Calculated properties

a Ga2CdSiP4(1 0 2) slab (I-42m) was studied in DFT (r2SCAN), where its ionization energy equals 5.6 eV.
Within DFT (r2SCAN), an In2BiO3F3(0 1 0) slab (P2/c) is found to have an ionization energy of 8.0 eV.
a Pa4Lu3LaO16(1 1 2) slab (P-4m2) was studied in DFT (r2SCAN), where its ionization energy equals 6.4 eV.
a GdCe2Rb5S8(2 6 1) slab (C2/m) was studied in r2SCAN+rVV10, where its ionization energy equals 4.3 eV.
The (100) surface of Cd2Cr3IrS8 (P4332) was studied in DFT (r2SCAN), where its ionization energy equals 5.2 eV.
Within DFT (r2SCAN), the (10-10) surface of BaBeGeO4 (P63) is found to have an ionization energy of 4.9 eV.
a PdK2Te2(1 1 0) slab (Immm) was studied in r2SCAN+rVV10, where its ionization energy equals 3.8 eV.
The (010) surface of EuB2O4 (P21/c) was studied in DFT (r2SCAN), where its ionization energy equals 2.1 eV.
Within DFT (r2SCAN), a pyrochlore Pt2Y2O7(1 1 0) slab is found to have an ionization energy of 4.3 eV.
a VGaO4(01-12) slab (P3_121) was studied in r2SCAN+U, where its ionization energy equals 8.2 eV.
a Tl2C3N6(01-12) slab (R-3c) was studied in DFT (r2SCAN), where its ionization energy equals 6.5 eV.
The (010) surface of La2IrTa3O12 (P-1) was studied in DFT (r2SCAN), where its ionization energy equals 5.0 eV.
Within DFT (r2SCAN), an Y7LaO12(0 1 1) slab (C2/c) is found to have an ionization energy of 5.5 eV.
a Cd3TeSe2(1 1 6) slab (I-4m2) was studied in r2SCAN+rVV10, where its ionization energy equals 5.8 eV.
The (100) surface of CaLaScHfO6 (P21) was studied in DFT (r2SCAN), where its ionization energy equals 6.0 eV.
a NiZnP2S6(0 0 1) slab (C2) was studied in r2SCAN+rVV10, where its ionization energy equals 6.1 eV.
Within r2SCAN+rVV10, an AlSr3N3(1 0 0) slab (Cmce) is found to have an ionization energy of 1.8 eV.
an YRb3F6(1 1 1) slab (Ia-3) was studied in r2SCAN+rVV10, where its ionization energy equals 7.3 eV.
The (21-1) surface of La2AlRuO6 (P21/c) was studied in DFT (r2SCAN), where its ionization energy equals 4.3 eV.
Within r2SCAN+rVV10, the (001) surface of NiB36N36 (C2/m) (no spin) is found to have an ionization energy of 4.3 eV.
The (001) surface of InSnF7 (P21) was studied in r2SCAN+rVV10, where its ionization energy equals 10.8 eV.
The (310) surface of AlSi2C2N (Cmc21) was studied in r2SCAN+rVV10, where its ionization energy equals 5.5 eV.
Within DFT (r2SCAN), a HfSrSiO5(1 0 0) slab (C2/c) is found to have an ionization energy of 6.3 eV.
Within DFT (r2SCAN), a Sr2As7I(1 1 1) slab (P2_1/m) is found to have an ionization energy of 4.9 eV.
a MgSiO3(1 0 0) slab (C2/m) was studied in DFT-PBEsol, where its ionization energy equals 7.7 eV.
a MgBi2O4(1 1 0) slab (P4_2/mbc) was studied in DFT (r2SCAN), where its ionization energy equals 6.3 eV.
The (010) surface of Be2BPN4 (Pc) was studied in DFT (r2SCAN), where its ionization energy equals 6.7 eV.
a BeCd3Te4(1 0 2) slab (I-42m) was studied in r2SCAN+rVV10, where its ionization energy equals 5.5 eV.
Within r2SCAN+U, the (11-20) facet of majindeite (Mo3Mg2O8) is found to have an ionization energy of 6.1 eV.
The (010) surface of Zn23SiS24 (Cm) was studied in DFT (r2SCAN), where its ionization energy equals 4.6 eV.
Within r2SCAN+U, a 2H-CoCuO2(10-10) slab (spin-paired calculation) is found to have an ionization energy of 5.4 eV.
Within r2SCAN+U, a FeYSb2O6(0001) slab (P-31c) is found to have an ionization energy of 5.7 eV.